DFT results

## CrVSiO5 [No. 15]
r²SCAN results
formation energy per atom: -2.7 eV atom⁻¹